* gaseous NbF5(PH3)⁺, doublet, in loosely held pieces, cation of: pentafluoro(phosphine)niobium: ωB97X-D3(BJ) (remark: DFT may falsely share the charge between the ion's pieces) zero-point vibrational energy (ZPVE) 1.041 eV
* gaseous Bi(OH), name: hydroxobismuth: ωB97X-D3(BJ) zero-point vibrational energy (ZPVE) 0.325 eV
* gaseous AlH(nPr)⁺, singlet, cation of: hydrido(propyl)aluminium: ωB97X-D3(BJ) zero-point vibrational energy (ZPVE) 2.721 eV
* gaseous Zr(NEtMe)⁻, triplet, anion of: (ethylmethylamido)zirconium: ωB97X-D3(BJ) zero-point vibrational energy (ZPVE) 2.957 eV
* gaseous MoO⁺, quartet, cation of: molybdenum monoxide: ωB97X-D3(BJ) (remark: a ground state's spin is unsure) zero-point vibrational energy (ZPVE) 0.070 eV, vibrational constant ω<sub>e</sub> 1121 1/cm
* gaseous Hf(CH2Ph)Cl3, name: (benzyl)trichlorohafnium: ωB97X-D3(BJ) zero-point vibrational energy (ZPVE) 3.324 eV
* gaseous InH(NH3), name: amminehydridoindium: ωB97X-D3(BJ) zero-point vibrational energy (ZPVE) 1.119 eV, lowest harmonic frequency 83 1/cm, highest normal-mode frequency (harmonic) 3640 1/cm
* gaseous PtOBr⁺, triplet, cation of: bromooxoplatinum: ωB97X-D3(BJ) zero-point vibrational energy (ZPVE) 0.084 eV